First-principles data

We ran rMS-RPBEl on orthorhombic Sn₃Si₂ in Imm2, #44 (+0.5% uniaxial strain along [010]) and found that its density of states within about 0.2 eV of the Fermi level is 0.034 states/eV per atom.